{"compound": "AlGaCu2SeS3", "space_group": "P1", "method": "PBEsol", "remark": "doubtful", "ε_s": 10.4}